Simulation summary

| Crystal | Space group | Theory | Result |
|---|---|---|---|
| orthorhombic Pd3SrGe | Imma | r2SCAN | Sr 4d projected DOS at the Fermi level (states/eV per Sr atom) 0.19; Pd 4d projected DOS at the Fermi level (states/eV per Pd atom) 0.23; Ge 4s projected DOS at the Fermi level (states/eV per Ge atom) 0.033; Ge 4p projected DOS at the Fermi level (states/eV per Ge atom) 0.66 |
| tetragonal ZnPd3La2Ge4 | P-4m2 | r2SCAN | stiffness matrix element C11 167 GPa; stiffness matrix element C12 62.0 GPa; stiffness matrix element C13 93.3 GPa; stiffness matrix element C33 149 GPa; stiffness matrix element C44 50.1 GPa; stiffness matrix element C66 32.6 GPa |
| trigonal TiNpAgO6 | P-31c | r2SCAN | V/N 13.4 A^3/atom |
| hexagonal AlY3 | P6_3/mmc | r2SCAN | real dielectric function ε1(633 nm) -1.4; optical dielectric constant (imaginary part, 633 nm) 16 |